| Compound | System | Functional | Remark | Result |
|---|---|---|---|---|
| α-cristobalite SiO2(101) with 4.9 single silanols per nm² | C atom (in C4H11N2, which has no bond to the surface; bonded to 3 H and C) of reacted N,N'-dimethylacetamidine (turned into C4H11N2 (with H from the slab, with no bond to the surface)), coverage 0.61 per nm² | PBEsol ΔSCF on r2SCAN+rVV10 geometries | its lab check passed, but had no case like this; other products may be lower | core-level C 1s binding energy (from the vacuum level of the adsorbate-free surface, calibrated to one measured line) 291.55 eV |
| hydroxylated monoclinic ZrO2(-111), with 4.5 bridging OH per nm² | C atom (in C5H9O2; bonded to 2 O and C) of reacted tBuCOOH (split into C5H9O2 (on Zr) and H (on O)), coverage 0.75 per nm² | r2SCAN ΔSCF on r2SCAN+rVV10 geometries | its lab check passed, but had no case like this; other products may be lower; less sure, as electrons probably drifted into a level that the hole pulls down | core-level C 1s binding energy (from the vacuum level of the adsorbate-free surface, calibrated to one measured line) 293.07 eV |
| clean a-InGaZnO₄ slab | C atom (bonded to 2 H, C and In; one of 2 alike) of intact adsorbed InEt3, coverage 0.86 per nm² | r2SCAN ΔSCF on r2SCAN+rVV10 geometries | its lab check passed, but had no case like this; one small patch, and a learned potential made the glass; at best metastable, as a reacted form is lower | core-level C 1s binding energy (from the vacuum level of the adsorbate-free surface, calibrated to one measured line) 289.16 eV |
| am-HfO₂ with a surface OH concentration of 6.7 per nm² | C atom (bonded to 3 H and O; one of 4 alike) of intact adsorbed Hf(OMe)4, coverage 0.84 per nm² | HSE06 ΔSCF on r2SCAN+rVV10 geometries | its lab check passed, but had no case like this; one small patch, and a learned potential made the glass | core-level C 1s binding energy (from the vacuum level of the adsorbate-free surface, calibrated to one measured line) 290.69 eV |
| clean Ru(0001) | C atom (in C6H14N; bonded to 3 H and C; one of 4 alike) of the adsorbed product of the step SiH3(NiPr2) → SiH3* + NiPr2*, coverage 0.99 per nm² | r2SCAN ΔSCF on r2SCAN+rVV10 geometries | its lab check passed, but had no case like this; the product may have lower forms; a charge-transfer final state, so the main line may lie higher | core-level C 1s binding energy (from the Fermi level, calibrated to one measured line) 284.74 eV |
| (OH + H)/Si(100)-(2×1) (one pair per dimer, all OH on one side of the row) | C atom (in C12H33HfN4; bonded to 3 H and N; one of 4 alike) of reacted Hf(NEtMe)4 (turned into C12H33HfN4 (with H from the slab, on O)), coverage 0.42 per nm² | PBEsol ΔSCF on r2SCAN+rVV10 geometries | its lab check passed, but had no case like this; other products may be lower | core-level C 1s binding energy (from the vacuum level of the adsorbate-free surface, calibrated to one measured line) 289.42 eV |
| bare alpha-Al₂O₃ (0001) | C atom (bonded to 2 H, C and Al; C-C 1.54 Å, C-Al 1.99 Å) of intact adsorbed AlEt3, coverage 0.73 per nm² | r2SCAN ΔSCF on r2SCAN+rVV10 geometries | its lab check passed, but had no case like this; at best metastable, as a reacted form is lower | core-level C 1s binding energy (from the vacuum level of the adsorbate-free surface, calibrated to one measured line) 288.65 eV |
| β-Si₃N₄(0001) termination carrying 6.0 NH₂ + 6.0 NH per nm² | C atom (in C7H13HfN2; bonded to H, 2 C and Hf; one of 5 alike) of the adsorbed product of the step N-Hf(C5H5)(NMe2)2* + NH3 → N-Hf(C5H5)(NH2)(NMe2)* + HNMe2 (earlier: HfCp(NMe2)3 binds at N-H and loses NMe2 as HNMe2), coverage 0.67 per nm² | PBEsol ΔSCF on r2SCAN+rVV10 geometries | its lab check passed, but had no case like this; the product may have lower forms | core-level C 1s binding energy (from the vacuum level of the adsorbate-free surface, calibrated to one measured line) 289.01 eV |
| p(2×1)-O/Mo(110) (0.5 ML, threefold hollow) | C atom (in C2H5; bonded to 3 H and C) of reacted GaEt3 (split into C4H10Ga (on O) and C2H5 (on Mo)), coverage 0.89 per nm² | PBEsol ΔSCF on r2SCAN+rVV10 geometries | its lab check passed, but had no case like this; other products may be lower | core-level C 1s binding energy (from the Fermi level, calibrated to one measured line) 284.24 eV |
| Ir(111), with a quarter layer of O in fcc hollows (2×2) | C atom (in CO; bonded to O, and to O of the surface) of reacted dicobalt hexacarbonyl tert-butylacetylene (split into C10H10Co2O4 (on Ir), CO (on Ir and O) and CO2 (with O from the slab, with no bond to the surface)), coverage 0.98 per nm² | r2SCAN ΔSCF on r2SCAN+rVV10 geometries | its lab check passed, but had no case like this; other products may be lower | core-level C 1s binding energy (from the Fermi level, calibrated to one measured line) 289.01 eV |